According to r2SCAN, TiV2RuP4 in P21212 has a crystal density of 5.44 g/cm3, a cohesive energy of 5.12 eV atom⁻¹ and a density of states at the Fermi level of 0.489 per eV per atom.

According to r2SCAN, As1 Cu2 P3 in P$\bar{1}$, #2 has a crystal density of 4.85 g/cm3, a formation energy with respect to competing phases of 12 meV atom⁻¹ and a cohesive energy of 3.59 eV atom⁻¹.

According to r2SCAN+rVV10, AlRuO4 in C2/m has a crystal density of 5.51 g/cm3, a formation energy with respect to competing phases of 26 meV atom⁻¹ and a cohesive energy of 5.65 eV atom⁻¹.

According to r2SCAN, N3 Sr2 in P1, #1 has a crystal density of 4.42 g/cm3, a formation energy with respect to competing phases of 92 meV atom⁻¹ and a cohesive energy of 4.16 eV atom⁻¹.

At the r2SCAN level, Mo1 Si1 in Pnma, #62 (no spin) shows a crystal density of 7.36 g/cm3, a cohesive energy of 5.49 eV atom⁻¹ and a density of states at the Fermi level of 0.106 per eV per atom.

At the r2SCAN level, Eu1 I1 K2 O6 in Fm$\bar{3}$m, #225 shows a crystal density of 5.21 g/cm3, a formation energy with respect to competing phases of -65 meV atom⁻¹ and a cohesive energy of 3.91 eV atom⁻¹.

At the r2SCAN+rVV10 level, anti-K2NiF4-type Ba$_{4}$Bi$_{2}$O shows a crystal density of 6.33 g/cm3, a formation energy with respect to competing phases of -60 meV atom⁻¹ and a cohesive energy of 4.13 eV atom⁻¹.

At the r2SCAN level, Cr2SeS2 in C2/c shows a crystal density of 4.50 g/cm3, a formation energy with respect to competing phases of 10 meV atom⁻¹ and a cohesive energy of 4.05 eV atom⁻¹.

At the r2SCAN+rVV10 level, Ag2 K1 Nb1 S4 in Pma2, #28 shows a crystal density of 3.50 g/cm3, a formation energy with respect to competing phases of 32 meV atom⁻¹ and a cohesive energy of 4.12 eV atom⁻¹.

According to r2SCAN+D4, CP2O3NF3 in P1 has a crystal density of 2.10 g/cm3 and a formation energy with respect to competing phases of 206 meV atom⁻¹.

At the PBE level, Ta1 Te4 Tl3 in I$\bar{4}$3m, #217 shows a crystal density of 7.13 g/cm3, a formation energy with respect to competing phases of 0 meV atom⁻¹ and a cohesive energy of 3.28 eV atom⁻¹.

According to r2SCAN+U+rVV10, NiCrBr4 in Pc has a crystal density of 4.78 g/cm3.